At the rev-vdW-DF2 level, TiH(NH$_2$)F(ads) → TiHF(ads) + NH$_2$(ads) on mixed-terminated (N/Ti) TiN(100) shows a length of the breaking Ti-N bond in the transition state of 3.06 angstrom, a magnitude of the TS imaginary frequency with the slab atoms held fixed of 118 cm⁻¹, a q$_{Bader}$(ads) at the TS of -0.62 e and a ZPE correction to E$_a$,fwd of -0.02 eV.